Compound & Symmetry & Case & Theory & Remark & Result \\
\hline
PtAu4Ag & Cmmm & neutral Au-on-Pt antisite, 36-atom cell, from the pure elements & DFT (PBEsol) & - & ΔE$_f$ -0.2 eV \\
AlNbTiN & P$\bar{6}$m2 & - & SevenNet-l3i5 (machine-learned potential) & - & lowest ω$_{opt}$(Γ) (< 0 if imaginary) 65.36 cm⁻¹ \\
Cu2AlBS4 & I-4 & - & hybrid DFT (HSE06) & - & length of lattice vector a 5.167 Å; cell parameter along the c axis 9.806 Å; density 3.719 g/cc; average nearest-neighbor distance 2.074 Å; shortest interatomic distance 1.939 Å \\
Zn$_2$BaAsSb & P4/nmm & (100) face, 7.3 Å thick film & DFT (LDA) & - & surface energy σ 0.6 J/m² \\
Al$_4$Nb$_2$La & I4/mmm & - & DFT (LDA) & - & density of electronic states g(E) within roughly 0.2 eV on either side of the Fermi level 0.845 states/eV per atom \\
CaSb$_2$F$_{12}$ & C2 & two-dimensional structure, 2-layer & DFT (LDA) & - & electron effective mass 0.90 m_0 \\
IrRu$_2$Si$_3$ & P4/mmm & (101) face, 5.6 Å thick film & r²SCAN+SOC & doubtful: it includes the strain energy of another functional's geometry & surface energy σ 1.9 J/m² \\
VMoW$_2$O$_8$ & Cmmm & - & hybrid DFT (HSE06) & - & maximum local spin moment 1.804 Bohr magnetons \\
PtRuP & - & (110)-oriented film, approximately 8 Å thick, with Ir on the outermost Pt sites & HISS+SOC & - & theoretical electronic band gap 0.0 eV \\
Sc8AgGa2 & C2/m & - & hybrid DFT (HSE06) & - & theoretical electronic band gap 0.0 eV \\
RuCs$_4$O$_4$ & I4/m & (001) face, 5.9 Å thick film & PBEsol+SOC & not the ground state & maximum local spin moment 1.261 Bohr magnetons; highest atom-resolved orbital moment m$_L$ in absolute value 0.006 Bohr magnetons \\
GaNb$_2$C MAX phase & P6$_3$/mmc & Cd$_{Ga}$ center, substitution level 1/8 & DFT (r2SCAN) & - & length of lattice vector a 3.143 Å; cell parameter along the c axis 13.68 Å; doped-site bond distance d$_{avg}$, averaged over the 12 nearest neighbours 3.024 Å; relative change in mean atomic volume 1.201 % \\
Ge$_{11}$Si & P1 & neutral V$_{Ge}$ center (site 2 of 6), calculated in a cell of 36 atoms & DFT (r2SCAN) & doubtful: the moment doesn't fit the electron count, so bands are partly filled on this k-mesh & total spin magnetic moment of the cell 0.674 Bohr magnetons; maximum local spin moment 0.076 Bohr magnetons \\
CuRh$_4$Zr$_5$ & P4/mmm & (110) face, 4.6 Å thick film & AM05 & - & density of electronic states g(E) within roughly 0.2 eV on either side of the Fermi level 0.868 states/eV per atom \\
V3PO7 & R3m & - & DFT (PBEsol) & - & Voigt–Reuss–Hill shear modulus 41.86 GPa; Hill Young's modulus E$_H$ 115.5 GPa; elastic constant C$_{11}$ 187.4 GPa; elastic constant C$_{12}$ 135.3 GPa; elastic constant C$_{13}$ 143.8 GPa; elastic constant C$_{33}$ 245.1 GPa \\
RaO & P6$_3$/mmc & (11$\bar{2}$0) face, 11.6 Å thick film & hybrid DFT (HSE06) & - & theoretical electronic band gap 1.9 eV \\
V$_2$Nb$_3$C$_2$N$_3$ & P3m1 & neutral v$_{N}$ center (next to 3 Nb and 3 V), calculated in a cell of 40 atoms & hybrid DFT (HSE06) & - & density of electronic states g(E) within roughly 0.4 eV on either side of the Fermi level 0.376 states/eV per atom \\
Ge$_5$Si$_2$ & Cm & neutral V$_{Si}$ center (site 1 of 4), germanium-rich, 42 atoms/cell & DFT (PBEsol) & doubtful & ΔE$_f$ 2.6 eV \\
NiNbTi & Ima2 & neutral V$_{Ni}$ center, calculated in a cell of 24 atoms & DFT (r2SCAN) & - & density of electronic states g(E) within roughly 0.4 eV on either side of the Fermi level 1.092 states/eV per atom \\
AsOF & P2$_1$/c & Ge$_{As}$ center, substitution level 1/8 & DFT (LDA) & doubtful: it includes the strain energy of another functional's geometry & energy of substitution 0.9 eV \\
ordered In$_{0.5}$GaAl$_{0.5}$Se$_3$ & C2/c & (001) face, 9.8 Å thick film & hybrid DFT (HSE06) & - & EA 4.5 eV \\
CuRbCs$_4$Sb$_2$ & R$\bar{3}$m & (10$\bar{1}$0) face, 9.1 Å thick film & HSE12 & - & EA 1.3 eV \\
Ga2SiSe & I-42d & (110) surface, 10.0 Å film & HISS & doubtful: it includes the strain energy of another functional's geometry & surface energy σ 0.8 J/m² \\
Mo$_2$BaF$_8$ & Immm & neutral V$_{F}$ center (site 1 of 3), 33-site supercell, all Δμ = 0 relative to the elemental phases & hybrid DFT (HSE06) & not the ground state & ΔE$_f$ 5.5 eV \\